First-principles data

According to hybrid DFT (HSE06), the (101̄0) In₃RuY₂ surface [P6₃/mmc, hexagonal] (t_film = 15.0 Å) has an E_vac − E_F of 3.4 eV. According to hybrid DFT (HSE06), the (010) surface of GaAl2PSb2 [Cm] (8.4 Å film) has a surface formation energy of 0.6 J m-2. At the HSEsol level, Ir2Sb2TeS [P21] shows a calculated bandgap energy of 1.4 eV. At the PET-OMat-S (machine-learned potential) level, Ni₃Sr₂ [Immm, orthorhombic] shows a modulus of rigidity (Hill average) of 26.00 GPa, a Young's modulus (Voigt–Reuss–Hill average) of 66.67 GPa, a ν (Hill average) of 0.282, a longitudinal acoustic velocity (polycrystalline average) of 3.883 km/s, a polycrystalline transverse sound velocity of 2.139 km/s and a θ_D from elastic constants of 259.2 K. At the DFT (PBEsol) level, Ca₆Sb₅P [P31m, trigonal] shows a reflectance at 589 nm of 32.63 %, a n at 589 nm of 2.889, an Im(ñ) at 589 nm of 1.424, a n at 193 nm of 1.311 and an Im(ñ) at 193 nm of 2.123. According to DFT-LDA, a two-dimensional crystal of SbSeCl [P3m1, trigonal] (1 ML) (remark: doubtful) has a conduction band minimum below the vacuum level of 4.6 eV. At the DFT (PBEsol) level, the (100) ZnO surface [Pnma, orthorhombic] (t_film = 8.5 Å) shows a VBM depth below vacuum of 6.0 eV. When ZnO (P63mc) is measured, the ionisation energy is 7.47 eV (valence band maximum relative to vacuum). At the DFT (PBEsol) level, the (010) Bi₃SeS₃ surface [P2₁/m, monoclinic] (t_film = 3.8 Å) shows a surface formation energy of 0.3 J m-2. According to DD-r2SCANH, GaAl5P3Sb3 [Pm] has a calculated widest band gap in the vicinity of the Fermi level of 1.198 eV and a calculated energy gap between occupied and unoccupied states of 1.198 eV. According to DFT-LDA, a (100) surface slab of Ag₈Au₃ (~9 Å thick ({510} of the parent cubic lattice), outermost Ag replaced by Cu) has an E_vac − E_F of 4.6 eV. According to BEEF-vdW, Ta₂Zr₄SiC₄ [C2/m, monoclinic] has an atomic volume of 15 Å³/atom. According to hybrid DFT (HSE06), a neutral native Se interstitial in SnLa₆P₂Se₃ [P1̄, triclinic] (simulation box of 36 atoms) has a density of states within about 0.4 eV of the Fermi energy of 0.290 states/eV per atom. According to HISS, the (001) surface of PtCuZn3 [C2/c] (8.7 Å film) has a calculated bandgap energy of 0.0 eV. At the DFT (PBEsol) level, the (100) HgGeSe surface [P2₁/m, monoclinic] (t_film = 15.7 Å) shows an average nearest-neighbor distance of 2.701 Å, a film thickness measured between the outermost atomic centers of 14.87 Å and a closest atom–atom distance of 2.540 Å. According to hybrid DFT (HSE06), the neutral H interstitial in In₂Sc₆N [Fm3̄m, cubic] (simulation box of 36 atoms) has a density of states within about 0.4 eV of the Fermi energy of 0.741 states/eV per atom. At the WC level, a La dopant on a Ba site in Al₆CuPdBa₂ [R3̄m, rhombohedral] (1 out of 8) shows a density of states within about 0.4 eV of the Fermi energy of 0.339 states/eV per atom. At the DFT (PBEsol) level, As substituting for S (site 6 of 7) in a sheet of Hf5S7Se3 (1 in 14) (remark: doubtful) shows a net spin magnetic moment per cell of 0.252 μ_B and a maximum spin magnetic moment on a single atom of 0.037 μ_B. According to SevenNet-0 (machine-learned potential), Pd₂Pt₅Mg [I4/mmm, tetragonal] has a K_0 of 185 GPa. At the r2SCAN+SOC level, Pd₂P [Cmc2₁, orthorhombic] shows a density of states within about 0.4 eV of the Fermi energy of 0.339 states/eV per atom. At the mBEEF level, a neutral Ga-on-In antisite in InGaAsSb [P-4m2] (32-atom cell, from the pure elements) (remark: doubtful: it includes the strain energy of another functional's geometry) shows an E_f of -0.1 eV. According to hybrid DFT (HSE06), the (110) Ir₅VNb₄ surface [P4/mmm, tetragonal] (t_film = 8.0 Å) has a density of states within about 0.2 eV of the Fermi energy of 0.796 states/eV per atom. At the r2SCAN+rVV10 level, a Co dopant on a Pt site in Ag₂PtSr₅ [P1̄, triclinic] (1 out of 4) shows a substitution energy E_sub of 3.9 eV. At the MACE-MPA-0 (machine-learned potential) level, the (100) Pd₃Ca₂ surface [P4/mbm, tetragonal] (t_film = 3.5 Å) shows a surface formation energy of 0.9 J m-2. According to PET-MAD-S 1.6 (machine-learned potential), the (010) surface of Ta2NbAsP2 [Amm2] (10.0 Å film) has a surface formation energy of 2.6 J m-2. According to hybrid DFT (HSE06), an Y dopant on an In site in In₂CdO₄ [I4₁/amd, tetragonal] (1 out of 8) has a calculated widest band gap in the vicinity of the Fermi level of 2.710 eV and a calculated energy gap between occupied and unoccupied states of 2.710 eV. According to DFT (r2SCAN), a Ni dopant on a vanadium site (site 3 of 3) in WVN₂ [P3m1, trigonal] (1 out of 12) (remark: doubtful: the result may have an error that comes from the set-up or the analysis) has an average nearest-neighbor distance at the 6-coordinate dopant site of 2.181 Å. According to DFT (PBEsol), a neutral P vacancy (site 2 of 2) in ordered Sr₂PCl₀.₅Br₀.₅ [P2/m, monoclinic] (simulation box of 32 atoms) (remark: doubtful) has a net spin magnetic moment per cell of 0.143 μ_B and a maximum spin magnetic moment on a single atom of 0.004 μ_B. At the DFT (r2SCAN) level, In₄IrLa [Pmma, orthorhombic] shows a density of states within about 0.4 eV of the Fermi energy of 0.387 states/eV per atom. According to DFT (PBEsol), Nb4Mo5 [I4/mmm] has a density of states within about 0.4 eV of the Fermi energy of 0.591 states/eV per atom. At the vdW-DF-cx level, neutral Zr on the As site in IrZrAs [Imm2, orthorhombic] (24-atom simulation cell, with respect to the elemental phases) (remark: doubtful: it includes the strain energy of another functional's geometry) shows an E_f of 0.6 eV. At the hybrid DFT (HSE06) level, the (100) AgBaSF surface [P4/nmm, tetragonal] (t_film = 16.8 Å) shows a VBM depth below vacuum of 4.5 eV. According to DFT (r2SCAN), SnV₃Ta₂ [P6₃/mmc, hexagonal] has a formation energy of -0.1 eV per atom.